DFT results

formula, symmetry, system, method, remark, result
CaScZn4, F-43m, "Ag substituting for Zn, 1 in 16", r²SCAN+D3(BJ)-ATM+SOC, -, electronic density of states near the Fermi level (within about 0.4 eV) 0.491 states/eV per atom
lithium magnesium titanium oxide Li₂MgTiO₄, I4̄m2, "(100) face, 8.1 Å thin film", r2SCAN, -, ionization energy 6.0 eV
cesium rubidium bismuth oxide CsRbBi₂O₅, P1, -, PBEsol, doubtful: the cell and its end members may not have kept one structure, mixing energy relative to Cs₂Bi₂O₅ and Rb₂Bi₂O₅ in the P1 structure 6.572 meV atom⁻¹
YSc6InN8, R3m, "neutral N vacancy (site 8 of 8), 48-atom cell, from the pure elements", HSE06, doubtful: it includes the strain energy of another functional's geometry, E_f 3.7 eV
V-Pd compound V₂Pd, Fd3̄m, -, N12, -, electronic density of states near the Fermi level (within about 0.4 eV) 0.998 states/eV per atom
Cr-Pt compound CrPt₅, Cmmm, -, r2SCAN, -, magnetization M 0.6 μB/atom
(110)-oriented ordered Hg₀.₅Zn₀.₅O surface, I4̄2d, 8.8 Å thin film, LDA, -, electron affinity 5.3 eV
tantalum tungsten sulfide Ta₂W₃S₁₀, P1, -, r²SCAN+D3(BJ), -, electronic density of states near the Fermi level (within about 0.4 eV) 0.303 states/eV per atom
As4 Cd1 Ge1 Si1 Zn1, I4̄, -, r2SCAN, -, D_calc 5.153 g cm⁻³; average nearest-neighbor distance 2.426 Å; a-axis length 5.781 Å; c lattice constant 11.15 Å; mean bond length at the Si site for 4-fold coordination 2.375 Å; mean bond length at the Ge site for 4-fold coordination 2.438 Å
B8 barium oxide, -, "Ti-on-Ba substitution (Ti_Ba), on 1 of 18 sublattice sites", r2SCAN, -, energy of substitution 1.8 eV
zirconium hafnium selenide ZrHf₂Se₆, P3̄1m, -, rMS-RPBEl, -, orientationally averaged effective hole mass (harmonic average) 0.547 mₑ
HfZr2Zn3, P4/mmm, "(101) surface, 12.4 Å film", vdW-DF-C09, -, work function 3.4 eV